DFT results

r²SCAN predicts that InGaZnO4 in the R3m structure with 11.1% P occupancy of the Ga positions (dopant density 1.4×10²¹ cm⁻³) (crystal with Ga and Zn in separate layers, periodic array of neutral dopants, at the undoped r2SCAN lattice, a competing form, site symmetry 1) (remark: not checked against measurements) has an energy relative to the preferred form with site symmetry m of 0.19 eV, an average P nearest-neighbor distance of 2.122 Å, a d_min(P–NN) of 1.646 Å, a longest P nearest-neighbor bond length of 3.292 Å and a deviation of the phosphorus position from the ideal site of 0.26 Å.

r²SCAN predicts that InGaZnO4 (R3m) with Sb on 6.25% of the Zn sites (7.7×10²⁰ cm⁻³) (crystal with Ga and Zn in separate layers, periodic array of neutral dopants, at the undoped r2SCAN lattice, a competing form, site symmetry 1) (remark: not checked against measurements) has an energy relative to the preferred form with site symmetry m of 0.02 eV, an average Sb nearest-neighbor distance of 2.141 Å, a d_min(Sb–NN) of 2.062 Å, a longest Sb nearest-neighbor bond length of 2.318 Å and a deviation of the antimony position from the ideal site of 0.19 Å.